1. polar orthorhombic (Pca21) HfO2 with Sr on 3.12% of the cation sites and compensating vacancies on 1.56% of the O sites, (111) film at -3% biaxial strain, one quasi-random Hf31SrO63 cell, uniform polarization reversal through the tetragonal structure: DFT-r2SCAN (remark: the same calculation in r2SCAN+rVV10 missed its lab check; the tetragonal structure is no minimum here, so the path may pass by others; real films switch at far lower fields) intrinsic switching field from the maximum slope of the energy path, forward 26.6 MV/cm, intrinsic E_c from the steepest slope of the path (backward) 21.4 MV/cm
2. polar orthorhombic (Pca21) ZrO2 with Cr on 6.25% of the cation sites and compensating vacancies on 1.56% of the O sites, stress-free, one quasi-random Zr30Cr2O63 cell, uniform polarization reversal through the tetragonal structure: DFT-PBEsol (remark: the same calculation in r2SCAN+rVV10 missed its lab check; real films switch at far lower fields) intrinsic switching field from the maximum slope of the energy path, forward 15.6 MV/cm, intrinsic E_c from the steepest slope of the path (backward) 10.7 MV/cm
3. yttrium-doped wurtzite Al0.83Sc0.17N (4.17% of cation sites), stress-free, one quasi-random Al38Sc8Y2N48 cell, uniform polarization reversal through the layered hexagonal structure: DFT-r2SCAN (remark: the same calculation in r2SCAN+rVV10 missed its lab check; real films switch at far lower fields) intrinsic switching field from the maximum slope of the energy path, forward 22.6 MV/cm, intrinsic E_c from the steepest slope of the path (backward) 22.5 MV/cm
4. W-doped polar orthorhombic (Pca2_1) HfO2 with W on 12.5% of the cation sites and compensating vacancies on 6.25% of the cation sites, stress-free, one quasi-random Hf26W4O64 cell, uniform polarization reversal with the polar and spacer layers swapping roles: r2SCAN+rVV10 (remark: this method missed its lab check; real films switch at far lower fields) intrinsic switching field from the maximum slope of the energy path, forward 11.4 MV/cm, intrinsic E_c from the steepest slope of the path (backward) 7.3 MV/cm
5. neodymium-doped wurtzite GaN (16.7% of cation sites), stress-free, one quasi-random Ga40Nd8N48 cell, uniform polarization reversal through the layered hexagonal structure: DFT-r2SCAN (remark: the same calculation in r2SCAN+rVV10 missed its lab check; real films switch at far lower fields) intrinsic switching field from the maximum slope of the energy path, forward 32.2 MV/cm, intrinsic E_c from the steepest slope of the path (backward) 31.9 MV/cm
6. wurtzite GaN with Sc on 25% of the cation sites, (0001) film at +2% biaxial strain, one quasi-random Ga36Sc12N48 cell, uniform polarization reversal through the layered hexagonal structure: DFT (LDA) (remark: the same calculation in r2SCAN+rVV10 missed its lab check; real films switch at far lower fields) intrinsic switching field from the maximum slope of the energy path, forward 22.9 MV/cm, intrinsic E_c from the steepest slope of the path (backward) 22.9 MV/cm
7. polar orthorhombic (Pca21) ZrO2 with Sc on 6.25% of the cation sites and compensating vacancies on 1.56% of the O sites, (001) film at -1% biaxial strain, one quasi-random Zr30Sc2O63 cell, uniform polarization reversal with the polar and spacer layers swapping roles: r2SCAN+rVV10 (remark: this method missed its lab check; real films switch at far lower fields) intrinsic switching field from the maximum slope of the energy path, forward 8.3 MV/cm, intrinsic E_c from the steepest slope of the path (backward) 7.1 MV/cm
8. HfO2:Zr (Pca2₁, Zr on 75% of cation sites), stress-free, one quasi-random Zr24Hf8O64 cell, uniform polarization reversal through the tetragonal structure: DFT-PBEsol (remark: the same calculation in r2SCAN+rVV10 missed its lab check; real films switch at far lower fields) intrinsic switching field from the maximum slope of the energy path, forward 12.4 MV/cm, intrinsic E_c from the steepest slope of the path (backward) 12.4 MV/cm
9. gallium-doped wurtzite Al0.67Sc0.33N (8.33% of cation sites), (0001) film at -2% biaxial strain, one quasi-random Al28Sc16Ga4N48 cell, uniform polarization reversal through the layered hexagonal structure: DFT-r2SCAN (remark: the same calculation in r2SCAN+rVV10 missed its lab check; real films switch at far lower fields) intrinsic switching field from the maximum slope of the energy path, forward 31.7 MV/cm, intrinsic E_c from the steepest slope of the path (backward) 31.9 MV/cm
10. polar orthorhombic (Pca21) HfO2 with Al on 6.25% of the cation sites and compensating vacancies on 1.56% of the O sites, (111) film at -1% biaxial strain, one quasi-random Hf30Al2O63 cell, uniform polarization reversal with oxygen crossing the cation planes, through Pbcm: r2SCAN+rVV10 (remark: this method missed its lab check; real films switch at far lower fields) intrinsic switching field from the maximum slope of the energy path, forward 19.1 MV/cm, intrinsic E_c from the steepest slope of the path (backward) 16.0 MV/cm
11. boron-doped wurtzite GaN (25% of cation sites), stress-free, one quasi-random Ga36B12N48 cell, uniform polarization reversal through the layered hexagonal structure: DFT-PBEsol (remark: the same calculation in r2SCAN+rVV10 missed its lab check; real films switch at far lower fields) intrinsic switching field from the maximum slope of the energy path, forward 30.3 MV/cm, intrinsic E_c from the steepest slope of the path (backward) 32.9 MV/cm
12. charge-compensated Y/Gd co-doped polar orthorhombic HfO2 (Pca2_1) with Y on 3.12% and Gd on 3.12% of cation sites and vacancies on 1.56% of O sites, stress-free, one quasi-random Hf30YGdO63 cell, uniform polarization reversal through the tetragonal structure: DFT-PBEsol (remark: the same calculation in r2SCAN+rVV10 missed its lab check; the tetragonal structure is distorted; real films switch at far lower fields) intrinsic switching field from the maximum slope of the energy path, forward 15.7 MV/cm, intrinsic E_c from the steepest slope of the path (backward) 11.8 MV/cm